According to HSE, a V_Co⁰ center (next to 8 Co, 1 Mo and 3 Ta) in Co9MoTa2 (No. 164) (36-atom simulation cell, with respect to the elemental phases) (remark: doubtful: it includes the strain energy of another functional's geometry) has a ΔE_f of 1.44 eV.

At the MACE-MPA-0 (machine-learned potential) level, a H_i⁰ center in In2Mg7 (No. 162) (27-atom supercell, In-rich conditions) shows a ΔE_f of -0.15 eV.

According to HSE, a V_Mn⁰ center in MnRb3H5 (No. 140) (36-atom simulation cell, with respect to the elemental phases) (remark: not the ground state; doubtful: the cell, or its vacuum, may be too small for this result) has a ΔE_f of 1.90 eV.

At the HSE level, a neutral O interstitial in VTiTaO6 (P42nm) (36-atom cell, from the pure elements) (remark: doubtful: it includes the strain energy of another functional's geometry) shows a ΔE_f of 3.37 eV.